Au5 Sb2 (space group R-3m, #166) was studied in rev-vdW-DF2, where its density equals 13.38 g/cm³, its energy relative to competing phases equals 63 meV atom⁻¹ and its D(EF) equals 0.40 per eV per atom. B1 Ru2 (space group P4_2/mnm, #136) was studied in HSE06, where its density equals 9.50 g/cm³ and its energy relative to competing phases equals 406 meV atom⁻¹. Within r2SCAN, Bi1 Cs1 Te4 Y4 (space group R-3m, #166) is found to have a density of 5.96 g/cm³, an energy relative to competing phases of 11 meV atom⁻¹, an atomisation energy per atom of 4.36 eV atom⁻¹ and a D(EF) of 0.36 per eV per atom. Cd2 O8 Pb3 (space group P4_332, #212) was studied in r2SCAN, where its density equals 7.99 g/cm³, its energy relative to competing phases equals 50 meV atom⁻¹ and its atomisation energy per atom equals 3.60 eV atom⁻¹.